{"formula": "SbF(OH)4²⁻ (aq)", "case": "distorted square pyramidal, singlet", "xc": "B3LYP-D4/C-PCM with no outer waters", "r(Sb–F) [Å]": 2.347, "shortest antimony–hydroxide bond length [Å]": 2.066, "maximum Sb–O bond length to a hydroxide ligand [Å]": 2.230}
{"formula": "[SbF(OH)3]⁻(aq)", "case": "seesaw, singlet", "xc": "B3LYP-D4/C-PCM with no outer waters", "r(Sb–F) [Å]": 2.207, "shortest antimony–hydroxide bond length [Å]": 2.041, "maximum Sb–O bond length to a hydroxide ligand [Å]": 2.099}